Computed values

* monoclinic ZrO2 (#14), C_O–Sr_Zr complex, charge -1, spin 1/2, on the O site with 3 Zr at a mean 2.09 Å, about C1 symmetry, nucleus: O with 3 Zr at 2.07 to 2.10 Å, 2.76 Å from the atom with the most spin: DD-PBE0 on HSE06 geometries (remark: the sign means little, as η is near 1) quadrupole coupling eQVzz/h of ¹⁷O -0.88 MHz